[GGA-PBEsol] V2Ru, (0001) surface slab, parent-cubic {111} orientation, thickness of about 13 Å, with replacement of the outermost vanadium by chromium: average nearest-neighbour interatomic distance = 2.433 Å, z_max − z_min of the atomic positions = 11.63 Å, substituent–host nearest-neighbor distance in the film = 2.234 Å
[N12] orthorhombic KTlCu2Cl4 in I222, (100) surface plane, 11.0 Å thin film: VBM depth below vacuum = 5.84 eV